Computed values

Sr₆PS₂Br₃ (space group C2/m, monoclinic); r²SCAN+rVV10; phosphorus 3p occupation number per atom 4.9; occupied P 3p band center relative to the Fermi level -2.95 eV; sulfur 3p occupation number per atom 5.4; occupied S 3p band center relative to the Fermi level -4.82 eV; bromine 4p occupation number per atom 5.7; occupied Br 4p band center relative to the Fermi level -6.96 eV
LiTlSe₂ (space group I4̄2d, tetragonal); r²SCAN+rVV10; thallium 6s occupation number per atom 1.2; occupied Tl 6s band centre relative to the VBM -5.95 eV; thallium 6p occupation number per atom 1.5; selenium 4p occupation number per atom 4.7; occupied Se 4p band centre relative to the VBM -1.54 eV
Cs₂ThI₄Br₂ (space group C2/m, monoclinic); r²SCAN+rVV10; cesium 5p occupation number per atom 6.0; occupied Cs 5p band centre relative to the VBM -7.18 eV; thorium 6d occupation number per atom 2.3; thorium 5f occupation number per atom 0.6; occupied Th 5f band centre relative to the VBM -0.88 eV; iodine 5p occupation number per atom 5.4
nickel metaborate (NiB₂O₄) (space group I4̄2d, tetragonal); r²SCAN+U; nickel 3d occupation number per atom 8.2; occupied Ni 3d band centre relative to the VBM -3.36 eV; boron 2p occupation number per atom 1.1; occupied B 2p band centre relative to the VBM -6.15 eV; oxygen 2p occupation number per atom 5.0; occupied O 2p band centre relative to the VBM -3.90 eV
SrPdO2 (space group Cmme); r²SCAN; palladium 4d occupation number per atom 8.6; occupied Pd 4d band center relative to the Fermi level -2.64 eV; oxygen 2p occupation number per atom 5.1; occupied O 2p band center relative to the Fermi level -3.18 eV
BiScS₂ (space group C2/c, monoclinic); r²SCAN+rVV10; bismuth 6s occupation number per atom 1.9; occupied Bi 6s band center relative to the Fermi level -10.90 eV; bismuth 6p occupation number per atom 2.7; occupied Bi 6p band center relative to the Fermi level -2.94 eV; scandium 3d occupation number per atom 1.6; sulfur 3p occupation number per atom 4.8
K₃TmY₂S₆ (space group C2/m, monoclinic); r²SCAN+rVV10; potassium 3p occupation number per atom 6.0; occupied K 3p band centre relative to the VBM -12.74 eV; thulium 5d occupation number per atom 1.8; yttrium 4d occupation number per atom 1.7; sulfur 3p occupation number per atom 4.9; occupied S 3p band centre relative to the VBM -1.47 eV
V₂Ir₉Pt (space group P4/mmm, tetragonal); r²SCAN; vanadium 3d occupation number per atom 3.8; occupied V 3d band center relative to the Fermi level -2.58 eV; iridium 5d occupation number per atom 7.9; occupied Ir 5d band center relative to the Fermi level -3.67 eV; platinum 5d occupation number per atom 8.8; occupied Pt 5d band center relative to the Fermi level -4.12 eV